Relaxed structures from a DFT study of Sr on Hf's site next to Ti on Hf's site in HfZrO4 (Pc)

They can include metastable forms and reference structures, such as a clean host or a free molecule. Learned potentials proposed many of the starting structures, and made any amorphous part.

A periodic cell (Hf22O96SrTiZr24, charge -4, net moment 2 μB), relaxed in DD-r2SCAN (20.5% exact exchange):
144
Lattice="-5.2573 -10.0683 5.0593 -5.2122 5.0342 -10.1186 5.2723 -5.0342 -10.1186" pbc="T T T"
Zr -0.002 -1.401 -17.496
O -1.412 -4.924 -16.479
O -1.409 0.192 -16.397
O -0.799 -2.178 -15.817
Hf -2.397 -6.194 -15.157
Hf -2.431 -1.174 -15.168
Ti 0.231 -3.911 -15.149
O -3.816 -5.225 -13.91
O -1.244 -4.849 -13.871
O -3.843 -0.185 -13.928
O -1.23 0.213 -13.919
O -1.884 -7.216 -13.356
O -4.514 -2.882 -13.35
O 0.83 -2.8 -13.353
O -4.495 -7.885 -13.335
O -1.922 -2.127 -13.3
Zr -0.136 -6.184 -12.655
Zr -2.725 -3.871 -12.65
Zr -0.116 -1.168 -12.662
Zr -2.745 1.176 -12.687
Zr -2.721 -8.91 -12.593
Zr -5.358 -6.211 -12.648
Zr 2.45 -3.889 -12.596
O -4.118 -10.078 -11.432
O -1.235 -9.773 -11.434
O -3.982 -5.217 -11.369
O -3.958 -0.219 -11.424
O -1.357 0.201 -11.39
O 1.245 -5.228 -11.336
O 3.885 -4.855 -11.346
O -1.362 -4.831 -11.346
O -3.296 2.177 -10.935
O -3.289 -7.859 -10.778
O -5.928 -7.18 -10.821
O -0.663 -7.173 -10.762
O -3.288 -2.868 -10.793
O -5.896 -2.166 -10.825
O -0.659 -2.183 -10.804
O 1.955 -2.91 -10.703
Hf -5.041 1.145 -10.215
Hf -5.073 -8.868 -10.096
Hf 0.184 -8.922 -10.111
Hf -2.408 -6.201 -10.087
Hf 2.864 -6.216 -10.068
Hf -5.032 -3.851 -10.108
Hf 0.202 -3.87 -10.077
Hf -2.397 -1.171 -10.142
Sr -2.531 -11.386 -10.041
O -6.429 -4.832 -8.86
O -3.826 -0.199 -8.921
O -1.153 0.143 -8.895
O -6.41 0.192 -8.891
O -3.794 -5.183 -8.848
O 1.451 -5.238 -8.834
O 4.084 -4.874 -8.818
O -1.176 -4.838 -8.825
O -3.96 -10.114 -8.744
O -1.124 -9.808 -8.74
O -4.497 2.234 -8.626
O 0.731 -7.884 -8.287
O -4.515 -7.805 -8.307
O -7.151 -7.186 -8.33
O -1.918 -7.167 -8.26
O 3.373 -7.232 -8.289
O -4.544 -2.872 -8.273
O 0.691 -2.893 -8.251
O -7.147 -2.173 -8.312
O -1.922 -2.16 -8.306
O -1.837 -12.268 -7.908
Zr -2.759 -8.899 -7.578
Zr 2.487 -8.902 -7.572
Zr -5.39 -6.187 -7.58
Zr -0.134 -6.225 -7.574
Zr 2.517 -3.887 -7.574
Zr -8.018 -3.842 -7.575
Zr -2.767 -3.835 -7.562
Zr -0.145 -1.175 -7.588
Zr -5.385 -1.149 -7.561
Zr -2.843 1.174 -7.638
Zr -0.138 -11.249 -7.527
O -3.923 -0.304 -6.37
O -3.989 -10.281 -6.269
O 1.226 -10.242 -6.288
O -1.387 -9.861 -6.254
O -9.268 -5.227 -6.31
O -4.015 -5.224 -6.302
O 1.213 -5.209 -6.313
O -6.65 -4.849 -6.315
O -1.398 -4.842 -6.306
O -1.395 0.214 -6.337
O -3.735 2.304 -6.316
O -3.312 -7.888 -5.763
O 1.873 -7.887 -5.761
O -5.931 -7.221 -5.795
O -8.563 -2.844 -5.787
O -0.716 -2.159 -5.772
O -0.703 -7.197 -5.738
O -3.304 -2.89 -5.721
O 1.92 -2.853 -5.737
O -5.94 -2.199 -5.747
O -0.624 -12.199 -5.577
Hf -5.047 -8.898 -5.054
Hf -7.69 -6.226 -5.055
Hf -2.447 -6.196 -5.054
Hf 0.166 -3.846 -5.07
Hf -2.476 -1.128 -5.074
Hf 0.2 -13.961 -4.979
Hf -2.42 -11.264 -5.042
Hf 0.171 -8.904 -5.047
Hf -5.065 -3.866 -5.03
O -3.808 -10.274 -3.778
O -1.211 -9.869 -3.766
O -8.978 -5.184 -3.801
O -3.804 -5.219 -3.784
O -6.421 -4.883 -3.826
O -1.21 -4.837 -3.807
O -1.227 0.217 -3.809
O -3.85 -0.281 -3.743
O -4.494 -7.905 -3.282
O -7.11 -7.248 -3.326
O 0.681 -2.866 -3.265
O -1.927 -2.16 -3.26
O -1.943 -12.216 -3.18
O -1.914 -7.196 -3.249
O -4.566 -2.899 -3.208
Zr -0.156 -6.214 -2.554
Zr -2.765 -8.896 -2.529
Zr -5.398 -6.216 -2.514
Zr -2.781 -3.831 -2.514
Zr -0.174 -1.164 -2.536
O -4.01 -10.268 -1.259
O -1.392 -4.872 -1.29
O -1.381 -9.864 -1.247
O -3.97 -5.256 -1.239
O -5.841 -7.314 -0.835
O -0.755 -2.219 -0.797
O -3.267 -7.929 -0.691
O -3.33 -2.863 -0.684
Hf -2.446 -11.229 -0.003
Hf -5.056 -8.908 -0.015
Hf -2.444 -6.208 0.005
O -3.835 -10.268 1.27
O -3.814 -5.222 1.273
O -4.548 -7.894 1.783

A periodic cell (Hf22O96SrTiZr24, charge -2), relaxed in r2SCAN:
144
Lattice="-5.2808 -10.1022 5.078 -5.2348 5.0511 -10.1561 5.2962 -5.0511 -10.1561" pbc="T T T"
Zr -0.083 -1.174 -17.79
O -1.456 -4.979 -16.588
O -1.197 0.273 -16.564
O -0.485 -2.462 -16.043
Hf -2.429 -6.211 -15.258
Ti 0.314 -3.8 -15.19
Sr -2.461 -1.282 -15.187
O -1.128 -4.798 -14.055
O -3.815 -5.245 -13.976
O -3.941 -0.065 -13.861
O -1.089 0.267 -13.855
O 0.727 -2.88 -13.5
O -4.481 -2.837 -13.487
O -4.538 -7.939 -13.407
O -1.908 -7.178 -13.403
O -1.851 -2.166 -13.019
Zr -2.741 -8.9 -12.691
Zr -5.39 -6.243 -12.675
Zr -0.118 -6.184 -12.742
Zr -2.759 -3.875 -12.666
Zr 2.509 -3.877 -12.708
Zr -2.745 1.173 -12.688
Zr -0.111 -1.171 -12.641
O -3.955 -10.348 -11.4
O -1.36 -9.907 -11.422
O -4.005 -5.239 -11.411
O 1.257 -5.238 -11.418
O 3.876 -4.862 -11.423
O -1.353 -4.847 -11.426
O -3.99 -0.214 -11.365
O -1.365 0.214 -11.357
O -3.317 -7.919 -10.869
O -0.693 -7.234 -10.898
O 1.931 -2.845 -10.909
O -5.941 -2.201 -10.887
O -3.305 2.19 -10.869
O -5.925 -7.209 -10.817
O -3.308 -2.902 -10.782
O -0.614 -2.128 -10.698
Hf -2.421 -11.273 -10.152
Hf -5.065 -8.956 -10.152
Hf 0.201 -8.917 -10.186
Hf -2.417 -6.227 -10.165
Hf 2.842 -6.233 -10.159
Hf -5.039 1.173 -10.155
Hf -5.065 -3.871 -10.131
Hf 0.227 -3.872 -10.128
Hf -2.417 -1.184 -10.143
O -3.795 -10.283 -8.881
O -1.183 -9.902 -8.898
O -3.809 -5.247 -8.889
O 1.478 -5.235 -8.9
O -6.44 -4.861 -8.872
O -1.174 -4.86 -8.893
O 4.092 -4.889 -8.927
O -6.419 0.167 -8.937
O -1.185 0.207 -8.856
O -3.8 -0.203 -8.845
O 0.696 -7.909 -8.426
O -1.926 -7.214 -8.355
O -7.189 -2.18 -8.368
O -4.506 2.188 -8.386
O -1.936 -12.264 -8.324
O -4.527 -7.911 -8.323
O -7.187 -7.198 -8.305
O 3.364 -7.228 -8.333
O -4.58 -2.894 -8.306
O 0.741 -2.874 -8.328
O -1.932 -2.156 -8.291
Zr 2.473 -8.952 -7.653
Zr -0.152 -11.3 -7.638
Zr -2.77 -8.907 -7.615
Zr -5.398 -6.241 -7.609
Zr -0.134 -6.236 -7.612
Zr -8.021 -3.858 -7.604
Zr -2.784 -3.865 -7.617
Zr 2.518 -3.897 -7.57
Zr -5.412 -1.154 -7.585
Zr -0.134 -1.189 -7.619
Zr -2.778 1.186 -7.584
O 1.118 -5.109 -6.409
O 1.189 -10.447 -6.343
O -4.01 -10.274 -6.314
O -1.403 -9.923 -6.331
O -9.295 -5.25 -6.326
O -4.042 -5.228 -6.334
O -6.667 -4.873 -6.325
O -1.449 -4.865 -6.339
O -4.085 -0.119 -6.282
O -1.39 0.189 -6.327
O 1.793 -8.13 -5.97
O -0.729 -12.316 -5.778
O -3.347 -7.905 -5.783
O -0.721 -7.243 -5.797
O -8.587 -2.899 -5.76
O 1.961 -2.861 -5.753
O -3.352 -2.836 -5.786
O -5.985 -2.216 -5.786
O -0.706 -2.171 -5.783
O -5.959 -7.227 -5.75
O -3.261 2.133 -5.71
Hf 0.187 -13.978 -5.079
Hf -2.448 -11.288 -5.066
Hf 0.182 -8.973 -5.109
Hf -5.083 -8.93 -5.059
Hf -7.714 -6.23 -5.069
Hf -2.455 -6.222 -5.084
Hf -5.089 -3.874 -5.08
Hf 0.17 -3.854 -5.063
Hf -2.456 -1.157 -5.075
O -3.828 -10.286 -3.802
O -1.21 -9.929 -3.787
O -9.092 -5.233 -3.8
O -3.852 -5.247 -3.818
O -6.473 -4.845 -3.808
O -1.253 -4.837 -3.829
O -3.814 -0.197 -3.794
O -1.194 0.204 -3.817
O -1.924 -7.218 -3.265
O -4.577 -2.876 -3.263
O 0.714 -2.795 -3.271
O -1.941 -2.155 -3.266
O -1.934 -12.286 -3.247
O -4.562 -7.935 -3.239
O -7.199 -7.207 -3.233
Zr -0.143 -6.203 -2.562
Zr -2.79 -3.863 -2.555
Zr -2.773 -8.92 -2.53
Zr -5.414 -6.227 -2.54
Zr -0.15 -1.163 -2.537
O -4.037 -10.294 -1.254
O -4.023 -5.24 -1.28
O -1.392 -4.857 -1.287
O -1.408 -9.912 -1.243
O -3.343 -7.914 -0.707
O -5.959 -7.225 -0.692
O -3.34 -2.87 -0.724
O -0.713 -2.197 -0.715
Hf -2.452 -11.278 0.024
Hf -5.083 -8.929 -0.003
Hf -2.437 -6.224 -0.021
O -3.859 -5.262 1.23
O -3.832 -10.262 1.267
O -4.592 -7.95 1.832

A periodic cell (Hf22O96SrTiZr24, charge -3, net moment 1 μB), relaxed in r2SCAN:
144
Lattice="-5.2808 -10.1022 5.078 -5.2348 5.0511 -10.1561 5.2962 -5.0511 -10.1561" pbc="T T T"
Zr -0.134 -1.154 -17.795
O -1.492 -5.008 -16.564
O -1.432 0.35 -16.497
O -0.808 -1.968 -16.105
Hf -2.43 -1.127 -15.274
Hf -2.435 -6.259 -15.2
Sr 0.169 -3.781 -15.185
O -3.849 -5.253 -13.968
O -3.827 -0.183 -13.961
O -1.21 0.206 -13.981
O -1.31 -4.992 -13.852
O -1.858 -2.205 -13.478
O -4.548 -7.922 -13.442
O -1.904 -7.312 -13.405
O -4.524 -2.885 -13.411
O 0.765 -2.892 -13.006
Zr -5.373 -6.238 -12.684
Zr -0.125 -6.244 -12.677
Zr -2.741 -3.891 -12.706
Zr -0.124 -1.164 -12.678
Zr -2.756 1.183 -12.706
Zr -2.756 -8.977 -12.65
Zr 2.512 -3.884 -12.638
O -4.13 -10.167 -11.51
O -1.351 -9.908 -11.409
O 1.25 -5.265 -11.358
O -3.993 -5.227 -11.409
O 3.91 -4.879 -11.409
O -1.366 -4.843 -11.365
O -3.997 -0.189 -11.428
O -1.373 0.198 -11.415
O -5.927 -2.18 -10.867
O -3.319 2.192 -10.886
O -3.322 -7.889 -10.844
O -5.923 -7.191 -10.824
O -0.684 -7.239 -10.829
O -3.304 -2.853 -10.85
O -0.682 -2.145 -10.782
O 2.02 -2.936 -10.662
Hf 0.185 -8.962 -10.164
Hf -5.075 -8.944 -10.172
Hf 2.816 -6.236 -10.161
Hf 0.198 -3.865 -10.151
Hf -5.058 1.175 -10.16
Ti -2.314 -11.377 -10.097
Hf -2.422 -6.227 -10.138
Hf -5.047 -3.863 -10.148
Hf -2.434 -1.159 -10.136
O -3.85 -10.333 -8.925
O -1.179 -9.932 -8.879
O 1.424 -5.264 -8.867
O -3.81 -5.237 -8.881
O -6.433 -4.864 -8.894
O -1.186 -4.856 -8.862
O 4.057 -4.839 -8.908
O -3.833 -0.165 -8.919
O -6.443 0.191 -8.903
O -1.179 0.188 -8.888
O 3.304 -7.238 -8.395
O -7.166 -2.196 -8.369
O -4.562 2.184 -8.365
O -1.9 -12.298 -8.295
O -4.555 -7.956 -8.318
O 0.677 -7.96 -8.33
O -7.19 -7.208 -8.334
O -1.937 -7.229 -8.318
O -4.556 -2.887 -8.314
O 0.661 -2.891 -8.286
O -1.95 -2.148 -8.302
Zr -2.783 -8.986 -7.668
Zr -0.149 -11.299 -7.614
Zr 2.484 -8.93 -7.612
Zr -5.391 -6.245 -7.627
Zr -0.145 -6.249 -7.616
Zr -8.021 -3.874 -7.629
Zr -2.77 -3.858 -7.588
Zr 2.465 -3.846 -7.643
Zr -5.392 -1.159 -7.582
Zr -0.148 -1.163 -7.605
Zr -2.777 1.216 -7.587
O -9.281 -5.252 -6.357
O -3.881 -0.316 -6.406
O -4.008 -10.308 -6.325
O 1.186 -10.291 -6.326
O -1.406 -9.912 -6.335
O -4.027 -5.259 -6.333
O 1.217 -5.226 -6.333
O -6.647 -4.869 -6.342
O -1.4 -4.871 -6.328
O -1.342 0.235 -6.323
O -3.195 2.389 -5.946
O -0.696 -12.291 -5.762
O -3.329 -7.932 -5.779
O 1.912 -7.914 -5.79
O -5.954 -7.253 -5.814
O -0.703 -7.234 -5.769
O -8.6 -2.878 -5.81
O 1.904 -2.837 -5.77
O -5.95 -2.208 -5.758
O -0.717 -2.178 -5.785
O -3.309 -2.916 -5.721
Hf 0.203 -13.99 -5.084
Hf -2.435 -11.278 -5.056
Hf -5.069 -8.925 -5.072
Hf 0.178 -8.933 -5.083
Hf -7.693 -6.231 -5.09
Hf -2.453 -6.241 -5.08
Hf -5.076 -3.891 -5.058
Hf 0.172 -3.862 -5.08
Hf -2.46 -1.15 -5.074
O -9.074 -5.233 -3.857
O -3.837 -10.301 -3.808
O -1.209 -9.904 -3.808
O -3.829 -5.268 -3.805
O -6.456 -4.893 -3.815
O -1.202 -4.869 -3.817
O -1.178 0.175 -3.814
O -3.764 -0.285 -3.696
O -4.554 -7.946 -3.251
O -7.151 -7.25 -3.332
O -1.928 -7.221 -3.253
O 0.7 -2.886 -3.264
O -1.948 -12.22 -3.192
O -4.581 -2.923 -3.227
O -1.908 -2.203 -3.247
Zr -2.778 -8.925 -2.536
Zr -5.43 -6.24 -2.508
Zr -0.142 -6.23 -2.549
Zr -2.786 -3.876 -2.541
Zr -0.152 -1.187 -2.542
O -4.02 -10.291 -1.264
O -1.386 -9.888 -1.256
O -4.008 -5.254 -1.255
O -1.391 -4.864 -1.266
O -3.309 -7.93 -0.7
O -5.874 -7.203 -0.671
O -3.362 -2.877 -0.712
O -0.721 -2.19 -0.713
Hf -2.445 -11.273 -0.012
Hf -5.083 -8.925 0.004
Hf -2.442 -6.227 0.001
O -3.828 -10.297 1.256
O -3.843 -5.259 1.268
O -4.57 -7.951 1.836

A periodic cell (Hf22O96SrTiZr24, charge -4, net moment 2 μB), relaxed in r2SCAN:
144
Lattice="-5.2808 -10.1022 5.078 -5.2348 5.0511 -10.1561 5.2962 -5.0511 -10.1561" pbc="T T T"
Zr -0.007 -1.42 -17.546
O -1.408 -4.927 -16.53
O -1.415 0.177 -16.452
O -0.791 -2.209 -15.843
Hf -2.405 -6.212 -15.219
Ti 0.252 -3.93 -15.206
Hf -2.442 -1.183 -15.218
O -3.825 -5.245 -13.962
O -3.855 -0.187 -13.979
O -1.228 0.216 -13.968
O -1.236 -4.84 -13.935
O -4.517 -7.914 -13.384
O -1.898 -7.23 -13.409
O -4.539 -2.892 -13.402
O 0.818 -2.819 -13.441
O -1.941 -2.125 -13.342
Zr -5.38 -6.233 -12.698
Zr -0.139 -6.202 -12.706
Zr -2.738 -3.883 -12.698
Zr 2.46 -3.902 -12.657
Zr -0.115 -1.176 -12.713
Zr -2.755 1.18 -12.735
Zr -2.731 -8.94 -12.645
O -4.136 -10.116 -11.473
O -1.24 -9.801 -11.474
O -3.976 -0.221 -11.462
O -4.003 -5.236 -11.408
O 1.252 -5.247 -11.379
O 3.901 -4.867 -11.387
O -1.37 -4.848 -11.388
O -1.364 0.204 -11.429
O -3.31 2.186 -10.968
O -5.956 -7.213 -10.862
O -5.923 -2.177 -10.862
O -3.303 -7.886 -10.815
O -0.665 -7.198 -10.798
O -3.303 -2.875 -10.829
O 1.955 -2.909 -10.756
O -0.664 -2.195 -10.844
Hf -5.062 1.15 -10.256
Hf 0.188 -8.952 -10.152
Hf -2.405 -1.175 -10.183
Sr -2.534 -11.424 -10.082
Hf -5.092 -8.9 -10.135
Hf -2.416 -6.222 -10.127
Hf 2.881 -6.233 -10.109
Hf -5.052 -3.865 -10.147
Hf 0.208 -3.884 -10.12
O -3.839 -0.207 -8.95
O 1.463 -5.258 -8.869
O -3.806 -5.203 -8.88
O -1.176 -4.851 -8.859
O -6.453 -4.846 -8.893
O -1.154 0.148 -8.928
O -6.436 0.196 -8.923
O -3.97 -10.151 -8.778
O -1.123 -9.838 -8.774
O 4.106 -4.887 -8.849
O -4.526 2.231 -8.649
O -7.186 -7.207 -8.358
O 0.732 -7.913 -8.316
O -4.54 -7.834 -8.338
O 3.384 -7.252 -8.314
O -1.93 -7.189 -8.291
O -4.569 -2.882 -8.304
O 0.696 -2.905 -8.286
O -7.183 -2.174 -8.34
O -1.933 -2.164 -8.338
O -1.851 -12.302 -7.936
Zr -2.855 1.178 -7.672
Zr -0.138 -11.288 -7.557
Zr -2.77 -8.929 -7.608
Zr 2.5 -8.933 -7.607
Zr -5.412 -6.206 -7.609
Zr -0.133 -6.245 -7.605
Zr -8.053 -3.854 -7.605
Zr 2.532 -3.905 -7.603
Zr -2.778 -3.846 -7.593
Zr -5.41 -1.152 -7.594
Zr -0.143 -1.18 -7.621
O -3.953 -0.295 -6.378
O -1.405 0.215 -6.361
O -4.008 -10.317 -6.291
O 1.234 -10.277 -6.31
O -1.393 -9.893 -6.274
O -9.31 -5.245 -6.33
O -4.035 -5.24 -6.321
O 1.216 -5.227 -6.334
O -6.682 -4.863 -6.336
O -1.406 -4.857 -6.326
O -3.758 2.3 -6.319
O -3.326 -7.911 -5.783
O 1.884 -7.912 -5.779
O -5.956 -7.246 -5.81
O -0.705 -7.223 -5.756
O 1.93 -2.862 -5.755
O -8.601 -2.848 -5.807
O -5.967 -2.206 -5.767
O -0.718 -2.17 -5.792
O -3.32 -2.892 -5.744
O -0.629 -12.244 -5.596
Hf -2.429 -11.304 -5.065
Hf -5.067 -8.929 -5.078
Hf 0.174 -8.933 -5.068
Hf -7.723 -6.243 -5.077
Hf -2.456 -6.216 -5.075
Hf -5.084 -3.876 -5.051
Hf 0.169 -3.858 -5.091
Hf -2.483 -1.129 -5.096
Hf 0.2 -14.01 -4.998
O -3.82 -10.311 -3.793
O -1.211 -9.899 -3.779
O -9.013 -5.203 -3.817
O -3.815 -5.239 -3.798
O -6.445 -4.896 -3.841
O -1.211 -4.848 -3.82
O -3.88 -0.292 -3.765
O -1.228 0.217 -3.825
O -4.519 -7.935 -3.296
O -7.153 -7.265 -3.33
O -1.927 -7.217 -3.261
O 0.68 -2.877 -3.276
O -1.942 -2.161 -3.272
O -1.955 -12.258 -3.194
O -4.591 -2.913 -3.218
Zr -0.156 -6.234 -2.566
Zr -2.776 -8.926 -2.541
Zr -5.418 -6.235 -2.528
Zr -2.793 -3.841 -2.525
Zr -0.173 -1.167 -2.547
O -4.031 -10.305 -1.261
O -1.4 -4.887 -1.29
O -1.391 -9.899 -1.248
O -3.99 -5.275 -1.241
O -5.864 -7.342 -0.84
O -0.757 -2.227 -0.795
O -3.282 -7.954 -0.691
O -3.343 -2.87 -0.68
Hf -2.455 -11.267 -0.004
Hf -5.078 -8.938 -0.019
Hf -2.454 -6.23 0.001
O -3.847 -10.306 1.275
O -3.828 -5.243 1.276
O -4.575 -7.924 1.788
